DFT results

tetragonal Al4SnGeTe2 (I-4) by HSE06 → atomic volume 28.5 Å^3/atom
RuNi7 (Fm-3m) by MS1 → DOS within ~0.4 eV of E_F 1.017 states/eV per atom, degree of spin polarisation around E_F -54.78 %, highest spin magnetic moment among all atomic sites 1.431 μ_B
A15 Cr3Si, Pd substitutional on Cr (Pd_Cr), 1 out of 24 by MACE-MPA-0 (machine-learned potential) → substitutional energy 1.01 eV
NbCoP (Pnma), (100) surface, 9.1 Å film by HSE06 → calculated E_g 0.00 eV